A C atom (bonded to H and 2 C; one of 3 alike) of intact adsorbed pyridine on F/AlN(0001) at θ = 0.75 F per surface Al (areal coverage of 1.00 per square nanometer) was studied in HSE06 ΔSCF on r2SCAN+rVV10 geometries (remark: its lab check passed, but had no case like this; the slab has an unscreened polarization field; the slab's own field lowers the top's lines by roughly 0.55 eV against the substrate's; a bond of the surface opens), where its C 1s binding energy (referenced to the vacuum level of the adsorbate-free surface, calibrated to one measured line) equals 290.82 eV.